Computed values

Crystal & Symmetry & System & Functional & Nearest S–Ni separation [Å] & Distance between the S atom and the closest Ni site of the perfect lattice [Å] & Jump length λ of the sulfur atom [Å] \\
\hline
Ni (nickel) & Fm$\bar{3}$m & S hopping between interstitial positions, ferromagnetic, at the highest saddle for diffusion in three dimensions, S next to 6 Ni & RPBE & 1.93 & 1.26 & 2.51 \\